DFT results

Within BEEF-vdW, Mn3B (Pnma) is found to have an average DOS within approximately ±0.4 eV of the Fermi level of 1.179 states/eV per atom, a degree of spin polarisation around EF of 15.11 % and a largest local magnetic moment (spin contribution) of 2.908 μ_B. Ba3HfZr2P6 (C2/m) was studied in SevenNet-0 (machine-learned potential), where its K0 equals 70 GPa. TiNb3S8 (P-3m1) (-1% (0001) biaxial strain) was studied in rev-vdW-DF2, where its atomic volume equals 18.6 Å^3/atom. Within PBEsol, CaCdCu4O6 (Pmm2) (+1% (001) biaxial strain) is found to have a computed band gap of 0.00 eV. Within PBEsol, a sheet of ZnI2 is found to have a CBM depth below vacuum of 4.05 eV. Mn2IrRh2PtAl2 (P-4m2) (P-4m2 site ordering, fraction of unlike pairs = 67%) was studied in SevenNet-l3i5 (machine-learned potential), where its atomic volume equals 14.2 Å^3/atom. Re2SSeTe2 (P3m1) was studied in r²SCAN+SOC (remark: doubtful: it includes the strain energy of another functional's geometry), where its formation enthalpy equals 0.04 eV/atom. V6NiGe (Pm-3) was studied in PBEsol, where its mass density equals 7.162 g/cm^3, its mean NN distance equals 2.360 Å, its cell length a equals 4.662 Å and its average nearest-neighbor distance at the 12-coordinate Ge site equals 2.618 Å.